Compound	Space group	Functional	Energy of formation [eV/atom]
GaAl6Sb7	I-4m2	PET-OMat-S (machine-learned potential)	-0.15
ordered CdSe0.375Te0.625	P3m1	DFT-PBEsol	-0.43